Computed values

tetragonal FeNi4 [#87] | r²SCAN | formation energy per atom -0.06 eV per atom
Pd3Pb2S2 [R-3m] | r2SCAN+rVV10 | formation energy per atom -0.48 eV per atom
cubic BaNiO3 (barium nickelate) [#221] | r²SCAN | formation energy per atom -1.65 eV per atom
layered perovskite Ca3Ti2O7 | HSEsol | formation energy per atom -3.33 eV per atom; vs observed: formation enthalpy = -3999.1 kJ/mol (298 K)
cubic Ba3Nb4O12 [#229] | r²SCAN | formation energy per atom -3.11 eV per atom
La3Ga5GeO14 [P321] | r²SCAN | formation energy per atom -2.64 eV per atom
monoclinic NaP4N7 [#15] | HSE06 | formation energy per atom -0.53 eV per atom
orthorhombic Zn5Se4S [#44] | r2SCAN+rVV10 | formation energy per atom -0.85 eV per atom
monoclinic Ca2Ir2Si [#15] | r2SCAN+rVV10 | formation energy per atom -0.77 eV per atom
tetragonal Ta3Si2 [#127] | r²SCAN | formation energy per atom -0.60 eV per atom
orthorhombic Y2TiO5 [Pnma] | HSE06 | formation energy per atom -3.60 eV per atom
orthorhombic Ca4Pd5PtP6 [#71] | r²SCAN | formation energy per atom -1.03 eV per atom